dissociation of adsorbed O$_3$ into adsorbed O$_2$ and O on O-precovered Rh(111) (9.9 O atoms per nm²), 1.01 nm² cell | harmonic transition-state theory on RPBE//rev-vdW-DF2 (remark: the saddle has no imaginary mode on a rigid slab; the layer rearranges into a higher form than its reference, and a lower one may exist; the search may have missed a lower arrangement of the layer) | log10 of the reactive uptake coefficient at 300 °C, excluding site blocking by the layer: -3.4
clean Cu(111) surface, C atom (in C5MoO5; bonded to O and Mo; one of 3 alike) of the adsorbed product of the step Mo(CO)6 → Mo(CO)5* + CO*, coverage 1.14 per nm² | r2SCAN ΔSCF on r2SCAN+rVV10 geometries (remark: its lab check passed, but had no case like this; the product may have lower forms) | binding energy of the C 1s photoemission line (zero at the Fermi level, calibrated using one measured line): 286.03 eV
SiH$_3$N(C(CH$_3$)(NCH$_3$))(CH$_3$)* → Me-amd* + SiH$_3$* on the Si-terminated CoSi$_2$(111) surface, Me-amd: N,N'-dimethylacetamidinate | harmonic transition-state theory on optB88-vdW//rev-vdW-DF2 (remark: the same calculation in rev-vdW-DF2 missed its lab check on barriers) | log10 k$_{fwd}$ (s⁻¹) at 200 °C: 2.8 | log10 k$_{fwd}$ (s⁻¹) at 300 °C: 4.4 | log10 k$_{fwd}$ (s⁻¹) at 400 °C: 5.5 | base-10 logarithm of the per-site reverse rate constant in s⁻¹ at 300 °C and unit coverages: -3.7 | log10 of the fraction of gas-phase collisions with the surface that lead to reaction at 300 °C: -5.2
C (Fd-3m), slip by 1/2[110] on (001), between atomic planes 0.89 Å apart | r2SCAN | Burgers vector magnitude of the slip: 2.517 Å
AlN:P (wurtzite, 4.17% of anion sites substituted), stress-free, Al48P2N46 cell, single domain | LDA (remark: not checked against measurements) | elastic stiffness C$_{11}$: 375 GPa | elastic stiffness C$_{12}$: 140 GPa | elastic stiffness C$_{13}$: 106 GPa | elastic stiffness C$_{33}$: 360 GPa | elastic stiffness C$_{44}$: 109 GPa
monoclinic HfO2 (P21/c), F on O's site next to a vacancy of O, on the O site with 4 Hf neighbours at a mean 2.20 Å and the O site with 3 Hf neighbours at a mean 2.08 Å, net spin 0 μB at charge +1 and 1 μB at charge 0 | r2SCAN (remark: such values missed their lab check) | Franck–Condon relaxation energy in charge state +1 after a vertical transition from charge state 0: 0.79 eV | Huang–Rhys factor for lattice relaxation after the charge-state change 0 → +1, evaluated in charge state +1: 22 | ħω_eff, charge state q = +1, along the +1/0 configuration coordinate: 28 meV | ħω_eff, charge state q = 0, along the +1/0 configuration coordinate: 26 meV
pre-reaction complex for the gas-phase abstraction reaction Al(CH$_3$)$_2$Cl + H → Al(CH$_2$)(CH$_3$)Cl + H$_2$, doublet | ωB97X-D3(BJ) | C–H distance (bond broken in the reaction): 1.09 Å | C-H Mayer bond order (bond broken by the reaction): 0.95 | hydrogen–hydrogen distance for the bond formed by the reaction: 2.97 Å | Mayer bond index for the H-H bond formed by the reaction: 0.00
w-AlN:(Mg,O) with Mg substituting 4.17% of cations and O substituting 4.17% of anions, stress-free, one quasi-random Al46Mg2N46O2 cell | LDA (remark: not checked against measurements) | a-axis length: 3.097 Å | c: 4.948 Å
gas-phase reaction Si(tBu)(NMe2)3 → SiH(NMe2)3 + Me2C=CH2 | ωB97M-V//PBE0-D3(BJ) (remark: not checked against measurements) | one-step enthalpy of the transition state relative to the reactants at 298 K: 359.0 kJ/mol | one-step Gibbs energy of the transition state relative to the reactants at 298 K and 1 bar: 363 kJ/mol | one-step Gibbs energy of the transition state relative to the reactants at 500 K and 1 bar: 367 kJ/mol | one-step Gibbs energy of the transition state relative to the reactants at 700 K and 1 bar: 370 kJ/mol
hexagonal Co (P6$_3$/mmc, no. 194) | r2SCAN on rescaled PBEsol geometries (remark: not checked against measurements) | bulk ballistic G/A along [10$\bar{1}$0] (T = 300 K): 1.03 ×10¹⁵ S/m²
Si(100)-(2×1), with one F on each dimer atom, etch step (*Si)2(*SiF)Si• + CF3I(g) → (*Si)2(*SiF)SiI + CF3(g) (the dangling bond taking I from CF3I), 1.18 nm² cell | HSE06-D3(BJ)//r2SCAN+rVV10 (remark: not checked against measurements) | ΔE (separated reactants → separated products): -0.71 eV | relative energy of the adsorbed product state (separated reactants = 0): -0.81 eV | desorption energy E$_{des}$ of the volatile product: 0.10 eV
amorphous In-Ga-Zn-O (In:Ga:Zn = 3:2:1), O atom (bonded to 2 In and 1 Ga; 3.81 Å from the defect) at interstitial H (charge +1; as a hydroxyl; nearest metals Ga at 2.4 Å, Ga at 2.7 Å, In at 2.8 Å, Ga at 3.1 Å and Ga at 3.4 Å) | LAK on r2SCAN geometries (remark: such values missed their lab check; a learned potential made the glass) | ¹⁷O quadrupole coupling constant (C_Q): 4.90 MHz
clean W(110) surface, reaction BuCN → C5H8N* + H* (by C-H scission; BuCN = pentanenitrile), 1.13 nm² cell | RPBE//r2SCAN+rVV10 (remark: r2SCAN+rVV10 missed its lab check on barriers) | activation barrier from the adsorbed state: 1.05 eV | transition-state energy referenced to the reactants at infinite separation: -1.20 eV
α-quartz SiO$_2$, nitrogen incorporated on the oxygen sublattice complexed with phosphorus incorporated on the silicon sublattice, charge +1, spin 1/2, about C1 symmetry, nucleus: Si with 3 O at 1.60 Å and 1 N at 1.75 Å, 1.75 Å from the atom with the most spin | PBEsol on HSE06 geometries (remark: the isotropic part lacks core polarization) | A$_{iso}$(²⁹Si): 27.9 MHz | A$_{dip}$(²⁹Si) (A∥ = A$_{iso}$ + 2A_dip): -0.22 MHz
otherwise H-covered Si(001)-2×1, with one Sb atom in the nearest like top site that isn't bonded to the site, reaction Si2H6(g) → SiH3* + SiH3* (dissociative adsorption) at the two atoms of one dimer (bare Si and bare Si), no H on Sb, 2.36 nm² cell | RPBE//r2SCAN+rVV10 (remark: not checked against measurements) | adsorption energy before reaction (negative if bound): 0.12 eV | reaction energy relative to the separated reactants: -1.89 eV
PtCl₂(CO) + N₂H₄ → Pt(NH₂)₂Cl₂(CO) (gas phase, oxidative addition) | transition-state theory with Eckart tunneling on ωB97M-V//ωB97X-D3(BJ) (remark: this method missed its lab check on rates; spin-contaminated; may be far slower at low pressure; the pair may be trapped as a complex) | log₁₀[k$_∞$(100 °C)/(cm³ molec⁻¹ s⁻¹)]: -23.1 | log₁₀[k$_∞$(200 °C)/(cm³ molec⁻¹ s⁻¹)]: -21.3 | log₁₀[k$_∞$(300 °C)/(cm³ molec⁻¹ s⁻¹)]: -20.1 | log₁₀[k$_∞$(400 °C)/(cm³ molec⁻¹ s⁻¹)]: -19.2